Computed values

compound & symmetry & case & method & remark & result \\
\hline
amorphous multicomponent oxide with In, Ga and Zn cations in a mole ratio of 3:1:1 & - & Zn atom (bonded to 4 O; 3.75 Å from the defect) at an O vacancy (charge 0; the missing O was bonded to 1 In and 2 Ga; nearest metals In at 1.4 Å, Ga at 1.8 Å, Ga at 2.3 Å, In at 3.5 Å and In at 3.5 Å) & r2SCAN & such values missed their lab check; a learned potential made the glass; it may ionize in a larger cell & ⁶⁷Zn quadrupole coupling C_Q (eQV_zz/h) 20.3 MHz; asymmetry η$_Q$ of the quadrupole coupling tensor 0.52 \\
single Pt_Si substitution in the top atomic plane of the Si-terminated (021) surface of C49-TiSi$_2$ & - & axes a < c < b & BEEF-vdW on rescaled rev-vdW-DF2 geometries & the same calculation in rev-vdW-DF2 missed its lab check on pure metals; the real surface would probably be partly covered by its own adatoms & Pt_Si defect formation energy with chemical potentials from solid Pt and solid Si -0.24 eV; E$_{segr}$ from a like site at 5.4 Å depth to this site (negative if exothermic) -0.71 eV \\
the aqueous oxidation of the In-P bond of In(OH)2(H2O)-PH2 (a cluster model of InP) by H2O2 & - & no further explicit waters, etchant at 1 mol/L, an alternative to the lowest path found, multistep oxidation & PBE0-D3(BJ)/SMD//B3LYP-D4 & this method missed its lab check; the vibrations don't confirm a saddle; the metal has fewer neighbors than in many solids, so may react far more easily than its film; the metal may hold too few waters; ωB97M-V's barriers on metals are below measured ones & ΔG‡ at 25 °C (maximum rise in G from the reactants or any prior minimum) 103.9 kJ/mol \\
ferroelectric lithium niobate & #161 & Hf$_{Nb}$ defect & r2SCAN with HSE06 band edges & spin-orbit coupling matters here, and is left out; less sure for a partly filled d or f shell; the host's gap is unsure; this method missed its lab check & transition level (1+/1-) above E$_v$ 1.15 eV; transition level (1+/1-) below E$_c$ 3.88 eV \\
protonolysis reaction GaF$_3$(g) + CH$_3$SH(g) → Ga(CH$_3$S)F$_2$(g) + HF(g) & - & - & CCSD(T)//ωB97X-D3(BJ) & the same calculation in ωB97M-V missed its lab check on activation energies; the saddle lies below the separated products; its basis overbinds saddles with such heavy atoms, so the barrier is probably too low & activation enthalpy at 298 K relative to the separated reactants on the singlet surface -39.5 kJ/mol \\
hydroxylated ($\bar{1}$11) face of monoclinic-phase HfO$_2$ with singly coordinated OH at 2.3 nm⁻² and bridging OH at 2.3 nm⁻² & - & loss peak (mostly the O-H stretch of OH bonded to Hf) in the infrared difference spectrum (after less before, reacting groups only, field normal to the surface, 20 cm-1 line width) of the step O-H* + ZrCl4 → O-ZrCl3* + HCl, 1.3 nm² cell & r2SCAN+rVV10 & not checked against measurements; the product may have lower forms & IR intensity loss per cell (equivalent single line of the same peak height) 12 km/mol \\
gas-phase protolysis Pt(MeCp)(CH3)Cl2 + HCl → Pt(MeCp)Cl3 + CH4 & - & - & PW6B95-D3(BJ)//ωB97X-D3(BJ) & the same calculation in ωB97M-V missed its lab check on transition metals' reaction enthalpies & enthalpy of reaction at 298 K -25.9 kJ/mol \\
clean Ta(110) surface & - & surface Ta atom (bonded to H and 10 Ta, and to P of the adsorbate; 0.1 Å above the adsorbate-free surface's top heavy atom; Ta-Ta 2.78 to 3.55 Å, Ta-adsorbate P 2.43 Å; one of 2 alike) beside reacted PH3 (split into P (on Ta) and 3 × H (on Ta)), coverage 0.81 per nm² & r2SCAN on r2SCAN+rVV10 geometries & other products may be lower & ground-state q$_{Bader}$(Ta) 0.38 e; final-state Bader charge of Ta, including the core-hole charge -0.37 e \\